Computed values

crystal & symmetry & method & result \\
\hline
Sr$_3$Ag$_2$ & R$\bar{3}$, no. 148 & r2SCAN+rVV10 & density ρ 4.55 g/cc; E$_{compound}$ − E$_{competing}$ phases -2 meV atom⁻¹; E$_{coh}$ 2.65 eV atom⁻¹; density of states at the Fermi level 0.65 per eV per atom \\
AgCuMgSiS$_4$ & Pc, no. 7 & r²SCAN & density ρ 3.64 g/cc; E$_{compound}$ − E$_{competing}$ phases 22 meV atom⁻¹; E$_{coh}$ 3.93 eV atom⁻¹ \\
CdZn$_2$S$_3$ & Cc, no. 9 & r²SCAN & density ρ 4.40 g/cc; E$_{compound}$ − E$_{competing}$ phases 10 meV atom⁻¹; E$_{coh}$ 3.06 eV atom⁻¹ \\
CdBeS$_2$ & Pna2$_1$, no. 33 & r2SCAN+rVV10 & density ρ 4.07 g/cc; E$_{compound}$ − E$_{competing}$ phases 24 meV atom⁻¹; E$_{coh}$ 3.82 eV atom⁻¹ \\